{"formula": "diamond cubic Si", "sg": "Fd-3m", "case": "N on Si's site next to a vacancy of Si, charge 0, spin 1/2, about Cs symmetry, nucleus: Si with 4 Si at 2.35 to 2.36 Å, 5.88 Å from the atom with the most spin", "xc": "HSE06", "remark": "the isotropic part lacks core polarization", "isotropic ²⁹Si hyperfine coupling a [MHz]": -12.0, "axial ²⁹Si hyperfine coupling b (A∥ = a + 2b) [MHz]": -1.74}
{"formula": "4H-SiC", "sg": "P63mc", "case": "Al on Si's site next to interstitial O, 4H polytype, charge 0, spin 1/2, on the quasi-cubic site of Si, about Cs symmetry, nucleus: Si with 1 O at 1.67 Å and 3 C at 1.83 to 1.85 Å, 2.63 Å from the atom with the most spin", "xc": "PBEsol on HSE06 geometries", "remark": "the isotropic part lacks core polarization", "isotropic ²⁹Si hyperfine coupling a [MHz]": -49.8, "axial ²⁹Si hyperfine coupling b (A∥ = a + 2b) [MHz]": -3.59}